First-principles data

| compound | space group | method | polycrystalline transverse sound velocity [km s⁻¹] | ΘD (elastic) [K] |
|---|---|---|---|---|
| NbZrTi₂As₂ | Cmcm, #63 | PBEsol | 3.195 | 417.4 |
| RhPd3Au5 | Imm2 | MACE-MPA-0 (machine-learned potential) | 1.622 | 213.0 |
| Zr₄TaNb₄V₃N₄ | I4mm, #107 | SevenNet-l3i5 (machine-learned potential) | 2.796 | 381.1 |
| Ta₂TiNb₃W₈Cr₂ | Pm, #6 | PET-OMat-S (machine-learned potential) | 2.270 | 300.4 |
| Zr4VMo5Ir2 | Amm2 | PET-OMAD-S (machine-learned potential) | 2.409 | 313.3 |
| MgCd₃TeSe₃ | R3m, #160 | MACE-MPA-0+D3(BJ) (machine-learned potential) | 1.581 | 171.4 |
| SrCl₄ | P1̄, #2 | PBEsol | 1.288 | 139.8 |
| Cd₆ZnHgS₆Te₂ | P1, #1 | SevenNet-l3i5 (machine-learned potential) | 1.641 | 181.7 |
| LuBiO₄ | C2/c, #15 | PBEsol | 2.413 | 345.8 |
| Co₅Pd₃ | Amm2, #38 | SevenNet-0 (machine-learned potential) | 2.088 | 299.4 |
| Ba₂SbAs₃P₂ | P1, #1 | PET-OMAD-S (machine-learned potential) | 2.027 | 222.9 |
| Zr4Ti2NbBi | Amm2 | HSE06 | 2.152 | 260.8 |
| Sc₆RuIr₄ | Immm, #71 | r2SCAN | 2.548 | 325.0 |
| Mg₈Ru₄Al₃In | Imm2, #44 | PET-OMat-S (machine-learned potential) | 2.709 | 342.8 |
| Pt₂In₃Ga | Pn3̄m, #224 | PET-OMat-S (machine-learned potential) | 1.444 | 174.4 |
| CaCu₃SiGe₃O₁₂ | R3̄, #148 | r2SCAN | 4.958 | 783.5 |